{"compound": "BaSe2S", "space_group": "Cc, No. 9", "method": "DFT-LDA", "remark": "doubtful: it relaxed to a cell whose proportions differ from the given one's by over 8%", "direction-averaged hole mass m_h (harmonic mean) [m0]": 0.549}